Calculated properties

L10 FeNi
functional: EAM (force field)
remark: doubtful: the cell and its end members may not have kept one structure
mixing enthalpy (reference states: Fe and Ni, both in space group Fm-3m): -132.6 meV/atom

L12 Fe3Ni
functional: DFT-r2SCAN
remark: doubtful: it includes the strain energy of another functional's geometry
mixing enthalpy (reference states: Fe and Ni, both in space group Fm-3m): -472.7 meV/atom